| Compound | System | Method | Pt-centred 6s character of the orbital holding the additional electron in the structurally relaxed anion [%] | Pt-centred 5d character of the orbital holding the additional electron in the structurally relaxed anion [%] | O-centred 2p character of the orbital holding the additional electron in the structurally relaxed anion [%] | RMS radius of the excess-electron orbital in the relaxed anion [angstrom] |
|---|---|---|---|---|---|---|
| gaseous PtOCl | name: chlorooxoplatinum | ωB97M-V//ωB97X-D3(BJ) | 45 | 40 | 13 | 1.5 |